DFT results

With r2SCAN+rVV10, we obtain for Ta$_{2}$AlC(0001) [P6$_{3}$/mmc] covered by V$_{2}$B$_{3}$(010) [Cmcm], fit 2 a work of interfacial separation of 5.20 J/m^2, a shortest film–substrate distance of 2.53 Å and a contact potential difference Φ(V$_{2}$B$_{3}$) − Φ(Ta$_{2}$AlC) of -1.12 eV.